Simulation summary

With DD-PBE0 on HSE06 geometries, we obtain for a nearest-neighbor Al_Hf–H_i pair in ferroelectric orthorhombic HfO2 (charge -1, spin 1/2, about C1 symmetry, nucleus: Hf with 7 O at 2.05 to 2.23 Å, 3.44 Å from the atom with the most spin) (remark: this charge is never the stable one; the electron may be partly the host's own) a local spin population from Voronoi analysis of 0.019 electrons.